- PdAuSn8 in C222, -0.75% biaxial strain in the (001) plane: PBEsol mean in-plane stress (negative in compression) -0.896 GPa
- TiNb₃CN₃ in P4/mmm, under biaxial strain of +1% in the (001) plane: PBEsol mean in-plane stress (negative in compression) 6.122 GPa
- MoPd₂NiGe₂ in P4̄m2, under biaxial strain of -0.8% in the (100) plane: r2SCAN mean in-plane stress (negative in compression) -1.038 GPa
- ScIn₃N₄ in Cm, +2.4% (001) biaxial strain, out-of-plane dimension fixed: PBEsol mean in-plane stress (negative in compression) 6.705 GPa
- Ge₂Ga₂Te₅ in P3̄m1, under biaxial strain of +0.8% in the (0001) plane: rev-vdW-DF2 mean in-plane stress (negative in compression) 0.602 GPa
- Ta₃NbN₄O₄ in Cm, under biaxial strain of +2% in the (001) plane: r2SCAN mean in-plane stress (negative in compression) 8.963 GPa
- AuAgTe₄ in P2/c, under biaxial strain of -1.5% in the (100) plane: PBEsol mean in-plane stress (negative in compression) -1.163 GPa
- Ag₆InSn in P4/mmm, +3% (001) biaxial strain, out-of-plane dimension fixed: PBE mean in-plane stress (negative in compression) 3.898 GPa
- In₃AlO₆ in R3, under biaxial strain of +1.6% in the (0001) plane: LDA mean in-plane stress (negative in compression) 6.051 GPa
- Sc4InN5 in R-3m, -3% biaxial strain in the (0001) plane: PBEsol mean in-plane stress (negative in compression) -15.99 GPa
- In8P3As2Sb3 in Pm, +3% biaxial strain in the (100) plane: PBEsol mean in-plane stress (negative in compression) 2.857 GPa
- In₆Sn in C2/m, +1.5% (001) biaxial strain, out-of-plane dimension fixed: PBEsol mean in-plane stress (negative in compression) 1.525 GPa
- GeSi₂N₄ in Pm, -3.6% (100) biaxial strain, out-of-plane dimension fixed: LDA mean in-plane stress (negative in compression) -21.99 GPa
- AgIn₄AuSn₄ in C2, under biaxial strain of +1.6% in the (010) plane: PBEsol mean in-plane stress (negative in compression) 0.677 GPa
- C15 Au₂Pb, +2% (001) biaxial strain, out-of-plane dimension fixed: PBEsol mean in-plane stress (negative in compression) 4.051 GPa
- CuBS₂ in I4̄2d, under biaxial strain of -0.5% in the (001) plane: PBEsol (remark: doubtful) mean in-plane stress (negative in compression) -1.140 GPa
- alpha-trisilicon tetranitride in P31c, under biaxial strain of -2.25% in the (0001) plane: PBE mean in-plane stress (negative in compression) -10.91 GPa
- KLaHfTiO6 in Pmm2, +2.4% biaxial strain in the (100) plane: PBEsol mean in-plane stress (negative in compression) 6.142 GPa
- Lu₄AlNbO₁₀ in Cc, under biaxial strain of -2.4% in the (100) plane: PBE mean in-plane stress (negative in compression) -3.287 GPa
- Fe2S3 in R-3c, +1.6% biaxial strain in the (0001) plane, other dimensions held: PBE mean in-plane stress (negative in compression) 5.220 GPa
- RhCuAl₂ in P4mm, under biaxial strain of -2% in the (001) plane: PBE (remark: doubtful) mean in-plane stress (negative in compression) -4.106 GPa
- CoPt₂NiSi₄ in Pm, -3% (010) biaxial strain, out-of-plane dimension fixed: r2SCAN mean in-plane stress (negative in compression) -15.17 GPa
- WMoSe₂Te₂ in P3m1, +3% (0001) biaxial strain, out-of-plane dimension fixed: rev-vdW-DF2 mean in-plane stress (negative in compression) 4.921 GPa
- monoclinic hafnium(IV) oxide, under biaxial strain of +3% in the (001) plane: PBEsol mean in-plane stress (negative in compression) 11.90 GPa
- Hg₂ZnTe₃ in C2, under biaxial strain of -1% in the (001) plane: Stillinger-Weber (force field) (remark: doubtful: it relaxed to a cell whose proportions differ from the given one's by over 8%) mean in-plane stress (negative in compression) -0.066 GPa
- SrPb₃ in Pm3̄m, under biaxial strain of -2% in the (001) plane: PBEsol mean in-plane stress (negative in compression) -1.337 GPa
- CoCu₃Al₃ in Imm2, +2.25% (100) biaxial strain, out-of-plane dimension fixed: PBEsol (remark: doubtful) mean in-plane stress (negative in compression) 6.731 GPa
- Ti₄NiP in P4/mcc, +1.5% (100) biaxial strain, out-of-plane dimension fixed: PBEsol (remark: doubtful) mean in-plane stress (negative in compression) 4.768 GPa
- Ge2Sb2Se2Te3 in Cm, +4.5% biaxial strain in the (001) plane: LDA mean in-plane stress (negative in compression) 3.884 GPa
- KNaMg₂As₂ in P4mm, under biaxial strain of +1.5% in the (100) plane: PBEsol mean in-plane stress (negative in compression) 1.007 GPa
- CaMnSe₃ in I4/m, under biaxial strain of -0.75% in the (110) plane: PBE (remark: not the ground state) mean in-plane stress (negative in compression) -0.918 GPa
- Cu₃PdN in Pm3̄m, under biaxial strain of +3% in the (110) plane: WC (remark: doubtful) mean in-plane stress (negative in compression) 7.661 GPa